Computed values

calcium difluoride (space group Fm-3m), H substitutional on F, with the pure elements as reservoirs / HSE06 hybrid DFT (remark: not checked against measurements) / formation energy with Fermi level in mid gap 5.26 eV / most stable charge with Fermi level in mid gap 0.00 e / formation energy with Fermi level at valence band top (charge +2) -4.04 eV / formation energy with Fermi level at valence band top (charge 0) 5.26 eV / formation energy with Fermi level at valence band top (charge -2) 24.12 eV
tungstic oxide (space group P2₁/c), H substitutional on O, on the 4e site with 2 W neighbours at a mean 1.91 Å, with the pure elements as reservoirs / r²SCAN with HSE06 band edges (remark: a lower state may be missing; not checked against measurements) / formation energy with Fermi level in mid gap 2.32 eV / most stable charge with Fermi level in mid gap 1 e